First-principles data

rhombohedral Rh₇Cr₁₂AlO₄₈ (R3, no. 146) by r²SCAN+U with independent particles and r²SCAN+U's gap, where absorption reaches 1 per μm => photon energy at which absorption reaches 1 per μm 1.20 eV
FeGaRh2O6 (R3) by r²SCAN+U with independent particles and r²SCAN+U's gap, where absorption reaches 1 per μm (remark: by direct transitions alone, 0.04 eV above the indirect gap) => photon energy at which absorption reaches 1 per μm 1.60 eV
alpha-dysprosium sesquisulfide, gap: G0W0, wavelength: 589, thickness: 500 by r²SCAN with independent particles and G0W0's gap, where absorption reaches 1 per μm (remark: 0.55 eV above the gap) => photon energy at which absorption reaches 1 per μm 2.47 eV
orthorhombic CuCaO₂ (Cmmm, no. 65) by r²SCAN+U with independent particles and r²SCAN+U's gap, where absorption reaches 1 per μm (remark: by direct transitions alone, 0.49 eV above the indirect gap) => photon energy at which absorption reaches 1 per μm 1.86 eV
hexagonal Nb₃ScO₆ (P6₃22, no. 182), gap: own, wavelength: 1550, thickness: 500 by r²SCAN with independent particles and r²SCANh's gap, where absorption reaches 1 per μm => photon energy at which absorption reaches 1 per μm 1.91 eV
orthorhombic V₂Ti₂BeMgO₈ (C222₁, no. 20), gap: own, wavelength: 589, thickness: 30 by r²SCAN+U with independent particles and r²SCAN+U's gap, where absorption reaches 1 per μm => photon energy at which absorption reaches 1 per μm 1.42 eV
rhombohedral Ga₂Ge₂SeS (R3m, no. 160) by r²SCAN+D4 with independent particles and HSE06's gap, where absorption reaches 1 per μm => photon energy at which absorption reaches 1 per μm 1.21 eV
AlAs3Te6 (Cm), gap: HSE06, wavelength: 2000, thickness: 500 by r²SCAN with independent particles and HSE06's gap, where absorption reaches 1 per μm (remark: by direct transitions alone, 0.40 eV above the indirect gap) => photon energy at which absorption reaches 1 per μm 1.13 eV
orthorhombic Ga₅As₅H₅I₂BrCl₂ (Pmn2₁, no. 31) by r²SCAN with independent particles and HSE06's gap, where absorption reaches 1 per μm (remark: 0.30 eV above the gap) => photon energy at which absorption reaches 1 per μm 2.71 eV
orthorhombic Ta₂O₃Br₃ (Amm2, no. 38), gap: G0W0, wavelength: 421, thickness: 500 by r²SCAN with independent particles and G0W0's gap, where absorption reaches 1 per μm (remark: by direct transitions alone, 0.31 eV above the indirect gap) => photon energy at which absorption reaches 1 per μm 2.85 eV
rhombohedral MoFeO₃ (R3̄, no. 148) by r²SCAN+U with independent particles and r²SCAN+U's gap, where absorption reaches 1 per μm => photon energy at which absorption reaches 1 per μm 1.68 eV
rhombohedral VTiO₃ (R3̄, no. 148), gap: own, wavelength: 589, thickness: 500 by r²SCAN+U with independent particles and r²SCAN+U's gap, where absorption reaches 1 per μm (remark: by direct transitions alone, 0.20 eV above the indirect gap) => photon energy at which absorption reaches 1 per μm 1.24 eV